| crystal | system | functional | remark | thermodynamically stable charge state for all Fermi levels in the Si0.75Ge0.25 gap [e] |
|---|---|---|---|---|
| an O vacancy near the interface of SiO2 on Si0.75Ge0.25(001) strained to Si | 5.6 Å into the amorphous SiO2 from interface 1 | r2SCAN | one site in one model; shallow levels aren't counted | 0.00 |